Calculated properties

With detailed balance with unit sticking on r²SCAN+rVV10//rev-vdW-DF2, we obtain for Zr(N(CH3)2)4 adsorbed on Si-terminated ZrSi2(021) (axes c < a < b) (remark: the same calculation in rev-vdW-DF2 missed its lab check on binding energies) a log10 of the desorption rate constant in s⁻¹ (200 °C) of -2.6, a log10 of the desorption rate constant in s⁻¹ (300 °C) of 1.9 and a log10 of the desorption rate constant in s⁻¹ (400 °C) of 5.0.
Calculations on a substitutional Y impurity at the Si site in beta-Si<sub>3</sub>N<sub>4</sub> (P6<sub>3</sub>/m, no. 176) (direction-averaged, q = -1, n<sub>def</sub> = 1e20 cm⁻³, carrier-phonon scattering not included) with HSE06 (partly with r²SCAN force constants) + T-matrix and Boltzmann transport (remark: the same calculation in r2SCAN missed its lab check on dopants that give free carriers; the defect's scattering is probably a little low; this method makes the pure crystal's conductivity far too high) yield an added thermal resistivity at 300 K of 13 m K/kW.
Calculations on polar orthorhombic (Pca21) Hf0.5Zr0.5O2 with Si on 3.12% of the cation sites and uncompensated vacancies on 1.56% of the O sites (stress-free, one quasi-random Zr16Hf15SiO63 cell, lowest unconstrained path found for polarization reversal in 32 formula units) with r²SCAN+rVV10 (remark: the saddle is unconfirmed) yield a volume per cation site (at the transition state) of 33.75 Å³ and a calculated band gap (at the transition state) of 2.5 eV.
Calculations on O-deficient t-Hf<sub>0.25</sub>Zr<sub>0.75</sub>O<sub>2</sub> (P42/nmc) with 6.25% of O sites vacant and uncompensated (zero stress, one Zr<sub>24</sub>Hf<sub>8</sub>O<sub>60</sub> special quasirandom structure (SQS)) with DFT-r2SCAN (remark: not checked against measurements) yield a shortest edge of the pseudocubic cell of 5.071 Å, a middle edge of the pseudocubic cell of 5.081 Å and a longest edge of the pseudocubic cell of 5.194 Å.
With transition-state theory on r²SCAN+rVV10, we obtain for the reaction H2O(g) → OH* + H* (dissociative adsorption) at the two atoms of one dimer (bare Ge and bare Ge) on otherwise H-terminated Ge(001)-(2×1) (cell cross-section 2.56 nm² parallel to the surface) (remark: this method missed its lab check on barriers) a log10 of the rate of crossing the barrier in s⁻¹ (from the gas at 1 Torr, per free site, 300 °C) of 2.1, a log10 of the rate of crossing the barrier in s⁻¹ (from the gas at 1 Torr, per free site, 400 °C) of 2.1, a log10 of the rate of crossing the barrier in s⁻¹ (from the gas at 1 Torr, per free site, 500 °C) of 2.1, a log10 of the rate constant of crossing the barrier in s⁻¹ (from the adsorbed state, 300 °C) of 7.3, a log10 of the rate constant of crossing the barrier in s⁻¹ (from the adsorbed state, 400 °C) of 8.0 and a log10 of the rate constant of crossing the barrier in s⁻¹ (from the adsorbed state, 500 °C) of 8.5.
With r²SCAN on r²SCAN+rVV10 geometries, we obtain for an O atom (in O2; bonded to O, and to 2 Hf of the surface; O-O 1.40 Å, O-surface Hf 2.19 to 2.30 Å) of reacted O3 (split into O2 (on Hf) and O (on Hf and O)) on clean (001)-oriented monoclinic HfO<sub>2</sub> surface (adsorbate coverage of 0.95 per nm²) (remark: the surface is metastable, as it has a lower form; other products may be lower) a Bader charge of O (ground state) of -0.53 e.
Calculations on an O atom (bonded to 1 In, 1 Ga and 1 Zn; to 2 In, 1 Ga and 1 Zn without the defect; 3.46 Å from the defect) at an O vacancy (charge +2; the missing O was bonded to 3 In and 1 Zn; nearest metals In at 2.4 Å, Zn at 2.5 Å, In at 2.6 Å, In at 2.6 Å and In at 3.4 Å) in amorphous In-Ga-Zn oxide (In:Ga:Zn = 2:1:1) with LAK on r²SCAN geometries (remark: such values missed their lab check; a learned potential made the glass) yield a quadrupole coupling C_Q of ¹⁷O of 4.65 MHz.
With DFT-r2SCAN, we obtain for the 36 Ga atoms in a-InGaZnO (In:Ga:Zn = 1:3:2) (non-defective cell, melt-quench realization 2) (remark: such values missed their lab check; a learned potential made the glass) a mean size of the quadrupole coupling C_Q of ⁷¹Ga (over all) of 16.1 MHz, a mean size of the quadrupole coupling C_Q of ⁷¹Ga (over the 31 bonded to 4 O) of 15.1 MHz and a mean size of the quadrupole coupling C_Q of ⁷¹Ga (over the 5 bonded to 5 O) of 22.3 MHz.
With r²SCAN ΔSCF on r²SCAN+rVV10 geometries, we obtain for an N atom (in C9H24HfN3; bonded to 2 C and Hf; one of 3 alike) of the adsorbed product of the step N-H* + Hf(NEtMe)4 → N-Hf(NEtMe)3* + HNEtMe on Si(100)-(2×1), with one NH2 and one H on each dimer, and every NH2 on the same side of the row (coverage 0.85 per nm²) (remark: its lab check passed, but had no case like this; the product may have lower forms) a core-level N 1s binding energy (from the vacuum level of the adsorbate-free surface, calibrated to one measured line) of 401.47 eV.
Calculations on a shorted capacitor of polar (Pca21) Hf0.5Zr0.5O2 (001) between Pt(110) electrodes (8 cation planes thick, ordered alloy, fcc Pt strained to fit the film, abrupt single-domain model, polarization counted from cubic fluorite, polarized from bottom to top, with one O vacancy in the outermost layer at the bottom interface, one per 79 Å², neutral cell, planes counted from the interface that the polarization points away from) with r²SCAN+rVV10 (remark: not checked against measurements; the electrode is strained by up to 5.7%; an electrode reconstructed) yield a defect-induced band shift relative to the Fermi level in cation plane 7 of 0.00 eV and a defect-induced band shift relative to the Fermi level in cation plane 8 of 0.00 eV.
With ωB97M-V//ωB97X-D3(BJ), we obtain for gaseous Si(tBu)Cl (name: (tert-butyl)chlorosilicon) (remark: not checked against measurements) an adiabatic electron affinity of 0.89 eV.
Calculations on a substitutional As impurity at the Ga site in zinc-blende GaP (charge state 0, 1×10²⁰ defects per cm³) with r²SCAN + T-matrix and Boltzmann transport (remark: this method missed its lab check) yield a lattice thermal conductivity at 200 K of 37.8 W/(m K), a lattice thermal conductivity at 400 K of 21.8 W/(m K) and a lattice thermal conductivity at 600 K of 15.8 W/(m K).
With harmonic transition-state theory on r²SCAN+rVV10//rev-vdW-DF2, we obtain for the bond scission of adsorbed WOF<sub>2</sub> that gives WOF* and F* on tungsten (110) (remark: the same calculation in rev-vdW-DF2 missed its lab check on barriers) a log10 of the forward rate constant in s⁻¹ (200 °C) of 10.7, a log10 of the forward rate constant in s⁻¹ (300 °C) of 11.1, a log10 of the forward rate constant in s⁻¹ (400 °C) of 11.3, a log10 of the backward rate constant in s⁻¹ (300 °C, per site at unit coverages) of 8.2 and a log10 of the reaction probability per collision from the gas (300 °C) of 0.0.
Calculations on chlorine atom replacing selenium in a free-standing 1T-SnSe<sub>2</sub> monolayer with rev-vdW-DF2 (remark: depends on the cell's size; a lower bound, as the guest's own compounds aren't counted; not checked against measurements) yield a formation energy when neutral (Sn-rich, with Cl from Cl2 gas) of -1.52 eV and a formation energy when neutral (Se-rich, with Cl from Cl2 gas) of -1.11 eV.
Calculations on a C atom (bonded to H, N and 2 C; one of 2 alike) of intact adsorbed SiH3(NiPr2) on (110) surface of molybdenum with a 2×1 superstructure of oxygen in threefold hollows at half-monolayer coverage (adsorbate coverage of 0.89 per nm²) with r²SCAN ΔSCF on r²SCAN+rVV10 geometries (remark: not checked against measurements; at best metastable, as a reacted form is lower) yield an initial-state part of the C 1s shift (relative to C bonded to H, N and 2 C in gaseous SiH3(NiPr2), after adding the adsorbate-free surface's work function) of 1.03 eV.
Calculations on the 11 O atoms (those within 4 Å of the defect) at an O vacancy holding one H (charge +1; as H on metal; the missing O was bonded to 2 In and 1 Ga; nearest metals Ga at 1.8 Å, In at 2.6 Å, In at 2.6 Å, Ga at 2.9 Å and In at 3.6 Å) in amorphous In-Ga mixed oxide with a molar In-to-Ga ratio of 3:1 with DFT-r2SCAN (remark: not checked against measurements; a learned potential made the glass; without the cell's charged background, about 0.2 eV higher per unit of positive charge) yield a mean initial-state O 1s binding-energy shift (relative to the same atoms without the defect) of -0.01 eV.
Calculations on an In atom (neighbours O at 2.05, 2.15, 2.16, 2.21, 2.22 and 2.25 Å; nearest metal Ga at 3.01 Å) in non-crystalline InGaZnO<sub>4</sub> formed by cooling at 3 kelvin per picosecond (non-defective cell, melt-quench realization 4) with HSE06 ΔSCF on r²SCAN geometries (remark: not checked against measurements; a learned potential made the glass) yield a core-level In 3d binding-energy shift (relative to its element's mean in the defect-free film) of -0.08 eV.
Calculations on an O atom (bonded to 1 In and 3 Zn; 2.84 Å from the defect) at an O vacancy holding one H (charge -1; as H on metal; the missing O was bonded to 1 In and 3 Zn; nearest metals Ga at 1.5 Å, In at 1.8 Å, Zn at 2.5 Å, Zn at 2.6 Å and Zn at 3.3 Å) in a-InGaZnO (In:Ga:Zn = 1:1:4) with LAK on r²SCAN geometries (remark: such values missed their lab check; a learned potential made the glass; metals trap two of the electrons, and in HSE06 such forms are almost never as stable as charge +1) yield a quadrupole coupling C_Q of ¹⁷O of -1.58 MHz.
With ωB97M-V//r²SCAN+rVV10, we obtain for the reaction C4H10O3P* + H* → C4H10 + HO3P* at a full inhibitor layer of butylphosphonic acid (bound by BuPO3H2 + OH* → PC4H10O3* + H2O; 3.4 per nm²) on non-crystalline SiO<sub>2</sub> with 4.1 surface OH groups per square nanometer (cell footprint 1.45 nm²) (remark: r2SCAN+rVV10 missed its lab check on layers' densities and losses; one patch of a glass that a learned potential made; the slab has a lower form) an activation barrier of 3.47 eV.
Calculations on the gas-phase dissociative ionization e⁻ + IrOBr3 → IrBr3 + O⁺ + 2 e⁻ with ωB97M-V//ωB97X-D3(BJ) (remark: not checked against measurements) yield a thermochemical threshold energy at 0 K of 17.59 eV.
Calculations on a substitutional N impurity at the C site in 4H-SiC (P6<sub>3</sub>mc, no. 186) (4H polytype, +1 charge state at the carbon h site) with DFT-r2SCAN yield a distance from N to Si (the 4 nearest Si) of 1.91 Å and a stretching force constant between N and Si (the 4 nearest Si) of 3.8 eV/Å².
Calculations on InAs (F-43m) with C on 3.12% of the As sites (5.6×10²⁰ cm⁻³) (periodic array of neutral dopants, at the undoped r2SCAN+rVV10 lattice, no spin-orbit coupling) with LAK on r²SCAN geometries (remark: the same calculation in HSE06 missed its lab check) yield a calculated change in the band gap on doping (between the host-like band edges) of -0.107 eV.
Calculations on the reaction In* + 3 HCl(g) + THF(g) → In vacancy holding 3 H + InCl3(THF)(g) at a top In atom (originally bonded to 5 O) on clean In<sub>2</sub>O<sub>3</sub>(111), bixbyite (D5_3) structure (simulation cell with a 1.78 nm² cross-section parallel to the surface) with rev-vdW-DF2//r²SCAN+rVV10 (remark: not checked against measurements; the last uptake includes an O atom's return to its site) yield an overall reaction energy per atom removed of -2.28 eV.
With ωB97M-V//ωB97X-D3(BJ), we obtain for HfH<sub>2</sub>Cl⁻(g) → HfH<sub>2</sub>(g) + Cl⁻(g) (remark: not checked against measurements; spin-contaminated) a dissociation energy at 0 K of 2.59 eV.
With DD-PBE0, we obtain for O at an interstitial site in amorphous In-Zn oxide (In:Zn = 5:1 at. ratio) (at a site where it rests at charge 0 as a peroxide ion, with O bonded to In at 2.19 Å, In at 2.26 Å, In at 2.37 Å, and O bonded to In at 2.18 Å, Zn at 2.20 Å, In at 2.23 Å) (remark: a learned potential made the glass; not checked against measurements, and a related check on crystals missed; a single hole may be bound too weakly; one site in one model; a lower form of another sort isn't counted) a transition level below conduction band (0/-1) of 0.38 eV, a transition level below conduction band (-1/-2) of 1.22 eV, a transition level above valence band (0/-1) of 2.14 eV and a transition level above valence band (-1/-2) of 1.31 eV.
With DFT-r2SCAN, we obtain for an O atom (bonded to 2 Ga and 1 Zn; 2.91 Å from the defect) at an O vacancy holding one H (charge -1; as H on metal; the missing O was bonded to 1 In and 2 Ga; nearest metals Ga at 1.7 Å, In at 1.8 Å, Ga at 2.3 Å, Ga at 3.2 Å and Ga at 3.3 Å) in amorphous In-Ga-Zn oxide (In:Ga:Zn = 1:4:1) (remark: such values missed their lab check; a learned potential made the glass; metals trap two of the electrons, and in HSE06 such forms are almost never as stable as charge +1; the sign means little, as η is near 1) a quadrupole coupling C_Q of ¹⁷O of -4.96 MHz and a field-gradient asymmetry η of 0.96.
With DFT-PBEsol, we obtain for TaNi2Te2 (Pnma) (r2SCAN structure, axes b < a < c) (remark: without dispersion, so weakly bound layers or chains may lie too far apart) a mean Fermi velocity of 3.47 ×10⁵ m/s.
With optB88-vdW//rev-vdW-DF2, we obtain for the surface reaction NH<sub>2</sub>* → NH* + H* on the Al-terminated γ-TiAl(110) surface (remark: the same calculation in rev-vdW-DF2 missed its lab check) an activation barrier from the adsorbed reactant of 0.94 eV.
Calculations on a complex of an O monovacancy and a substitutional Al impurity at the Si site in Si<sub>2</sub>N<sub>2</sub>O (Cmc2<sub>1</sub>, no. 36) (charge 0, spin 1/2, about C1 symmetry, nucleus: N with 3 Si at 1.71 to 1.74 Å, 1.71 Å from the atom with the most spin, the highest in isotropic coupling's size of 3 such) with PBEsol on HSE06 geometries (remark: this charge is never the stable one) yield an isotropic ¹⁴N hyperfine coupling a of 21.8 MHz, an axial ¹⁴N hyperfine coupling b (A∥ = a + 2b) of 3.30 MHz, a quadrupole coupling eQVzz/h of ¹⁴N of -2.11 MHz and a net spin on the atom (in its Voronoi cell) of 0.068 electrons.
Calculations on a complex of an O monovacancy and a substitutional N impurity at the O site in MgO (magnesium oxide) (Fm-3m, no. 225) (charge state -1) with DFT-r2SCAN (remark: such values missed their lab check) yield an initial-state O 1s binding-energy shift from the perfect crystal (mean over 2 atoms 2.6 Å from the defect's centre) of -0.49 eV, an initial-state O 1s binding-energy shift from the perfect crystal (mean over 2 atoms 3.3 Å from the defect's centre) of -0.34 eV, an initial-state O 1s binding-energy shift from the perfect crystal (mean over 2 atoms 3.9 Å from the defect's centre) of -0.30 eV and an initial-state O 1s binding-energy shift from the perfect crystal (one atom 4.5 Å from the defect's centre) of -0.29 eV.
Calculations on a surface O atom (bonded to H and 2 Al, and to Hf of the adsorbate; 0.1 Å above the adsorbate-free surface's top heavy atom; one of 2 alike) beside the adsorbed product of the step O-H* + Hf(OMe)4 → O-Hf(OMe)3* + MeOH on surface-hydroxylated (0001) α-Al<sub>2</sub>O<sub>3</sub> (areal density of bridging OH = 15.3 nm⁻²) (adsorbate coverage of 0.73 per nm²) with r²SCAN on r²SCAN+rVV10 geometries (remark: the product may have lower forms) yield a Bader charge of O (ground state) of -1.45 e, a Bader charge of O (with the core hole, counting its charge) of -0.90 e and a range of the initial-state O 1s shifts over the like atoms (highest less lowest) of 0.07 eV.
Calculations on SrTiO<sub>3</sub> (perovskite) with vacancy concentrations of 1/4 V_Sr and 1/4 V_O per formula unit (space group P1, fully optimized lattice, most stable atomic arrangement found) with r²SCAN+rVV10 (remark: not checked against measurements) yield a mean bond length of Sr of 2.623 Å, a shortest bond of Sr of 2.489 Å, an effective coordination number of Sr of 9.1, a largest displacement of Sr from its ideal site of 0.41 Å, a mean bond length of Ti of 1.892 Å and a shortest bond of Ti of 1.812 Å.